crystal & symmetry & case & method & remark & result \\
\hline
monoclinic CuPtO$_3$ & #12 & - & r²SCAN+U & - & formation energy -0.8 eV per atom \\
Zn3BeS4 & I-42m & - & HSE06 & - & computed least direct gap 4.01 eV \\
tetragonal LiSiBS$_4$ & #82 & - & r2SCAN & - & net magnetic moment 0.0 μB per atom \\
tetragonal scandium monosilicide & #141 & - & r2SCAN & - & shear modulus 73 GPa; Young's modulus 179 GPa \\
rhombohedral BiGaO$_3$ & #161 & - & r2SCAN & - & net magnetic moment 0.0 μB per atom \\
rhombohedral YMg$_3$Hf$_{12}$C$_4$N$_{12}$ & #166 & - & r2SCAN & - & bulk modulus 245 GPa \\
perovskite lutetium manganite & - & - & r²SCAN+U & - & formation energy -3.0 eV per atom \\
B2 ScRu & #221 & - & r2SCAN & - & root-mean-square Fermi velocity 7.01 10⁵ m/s \\
half-Heusler FeZrTe & - & - & HSEsol & - & net magnetic moment 0.0 μB per atom \\
orthorhombic KTlZnSiTe$_4$ & #23 & (010) facet & r2SCAN & - & surface energy 0.2 J/m² \\
orthorhombic CsCdInS$_3$ & #63 & - & r²SCAN with the gap of HSE06, with independent particles & - & film's extinction coefficient k at 193 nm 1.64; film's refractive index n at 193 nm 1.97 \\
cubic AcAs & #225 & temperature: 300, bands: hse06, carriers: electrons, doping: 19 & strained cells' levels (r²SCAN, without spin-orbit coupling) & - & electrons' deformation potential 4.6 eV \\
V3C2H & R-3m & - & phonons alone in r²SCAN, at 300 K & - & mean free path of electrons at 300 K in r2SCAN 3.4 nm \\
hexagonal Zr$_4$P$_3$Te & #187 & spin-orbit: if heavy & the bands' velocities (r²SCAN, with PBEsol's spin-orbit correction) & - & plasma energy in r2SCAN, with any correction for spin-orbit coupling 3.62 eV \\
rhombohedral Lu$_2$ZnGaGeAsO$_2$ & #160 & - & r2SCAN & - & formation energy -1.8 eV per atom \\
monoclinic Lu$_2$WO$_6$ & #13 & (21$\bar{1}$) facet & r2SCAN & - & surface energy 1.1 J/m² \\
orthorhombic Na$_5$C$_4$S$_2$ & #71 & (001) facet, another cut & r2SCAN & - & surface energy 0.3 J/m² \\
orthorhombic CsRb$_2$Hf$_3$Ge$_3$TaO$_{16}$ & #36 & - & r²SCANh & - & volume 21 Å³ per atom \\
Ru7IrO16 & Immm & (114) surface & r2SCAN & - & surface energy 1.6 J/m² \\
MgScTe2 & Pmma, orthorhombic & - & r2SCAN & - & density 5.14 g/cm³; energy above competing phases 75 meV/atom; cohesive energy 3.71 eV/atom; states at Fermi level 0.42 per eV per atom \\
CdBe2Te3 & Cc & - & MPB, on r²SCAN+rVV10 with the gap of HSE06 & - & shortest wavelength at which a waveguide's dispersion is anomalous 683 nm \\
rhombohedral K$_2$Ba$_6$Cd$_7$Sn$_9$Ge$_{30}$ & #146 & (0001) facet & r²SCAN+rVV10 & may be polar & surface energy 0.8 J/m² \\
Bi2Mn2O7 & Fd-3m & double counting: following, bands: pbesol, kelvin: 600, wavelength: 633 & PBEsol+DMFT at 600 K with no U on the anions & - & gap of the paramagnet in DMFT's optics 1.2 eV; reflectance at 633 nm by DMFT 29 %; absorption coefficient at 633 nm by DMFT 12.1 per μm; photon energy at which an insulator's absorption reaches 5 per μm by DMFT 1.6 eV; solar absorptance of an insulator's 200 nm film by DMFT 60 % \\
orthorhombic Ti$_2$GeO$_6$ & #60 & (211) facet & r2SCAN & - & surface energy 1.1 J/m² \\
tetragonal SrAg$_2$Sn$_2$ & #139 & - & r2SCAN & - & formation energy -0.4 eV per atom \\
orthorhombic In$_2$SnO$_5$ & #63 & - & HSE06 & - & net magnetic moment 0.0 μB per atom \\
rhombohedral Ta$_2$Nb$_2$V$_7$Ge & #166 & - & r2SCAN & - & resistivity at 300 K 163 μΩ cm \\
triclinic CdZn$_3$Sb$_8$O$_{16}$ & #1 & - & r²SCAN+rVV10 & - & density 5.85 g/cm³; cohesive energy 4.11 eV/atom \\
KVCl6 & I-4 & - & HSE06 & - & computed least direct gap 1.93 eV \\
BaAgBiSe3 & P21/m & - & r²SCAN+rVV10 & - & shear modulus 22 GPa; Young's modulus 56 GPa \\
orthorhombic Ca$_4$ZnSi$_7$ & #42 & - & linear response in r²SCAN & - & electron-phonon coupling λ 0.99 \\
Ra6Pt2TlBi & Pmc21 & - & r²SCAN+rVV10 & - & volume 45 Å³ per atom \\